Simulation summary

crystal, space group, method, result
Nd4FeOS6, P63mc, r2SCAN meta-GGA, mean Bader charge on neodymium atoms 2.01 e; mean Bader charge on iron atoms 1.06 e; mean Bader charge on oxygen atoms -1.40 e; mean Bader charge on sulfur atoms -1.28 e
AuAsF6, F-43m, r2SCAN meta-GGA, mean Bader charge on gold atoms 0.81 e; mean Bader charge on arsenic atoms 3.24 e; mean Bader charge on fluorine atoms -0.68 e